Computed values

Calculations on ordered Ge0.125Si0.875C (110) in P-4m2 with r2SCAN yield a surface energy σ of 3.2 J m-2.

Calculations on scandium niobate in Pnc2 (wavelength: 193) with HSE06 with independent particles yield a linear absorption coefficient at a wavelength of 193 nm from HSE06 hybrid-functional bands of 67.56 per μm, a HSE06 high-frequency dielectric constant in the independent-particle approximation of 4.42 and a HSE06 Abbe number of 31.8.

With HSE06, we obtain for Cs3P3O2F16 in P-1 a computed Eg (direct) of 6.56 eV.

Calculations on MoB2S4 in R3m with r2SCAN+rVV10 yield a B0 of 58 GPa.

With r2SCAN, we obtain for Al2HgGeAs4 in I-42m a B0 of 69 GPa.

Calculations on WVO4 in P-1 with r2SCAN+U yield a V/N of 11 Å³/atom.

Calculations on K2ZnTe2 in Ibam with r2SCAN yield a net magnetic moment μ of 0.0 μB/atom.

Calculations on AlMg2CuTe4 in I-42m with r2SCAN+rVV10 yield a modulus of rigidity of 18 GPa and a Young's modulus of elasticity of 47 GPa.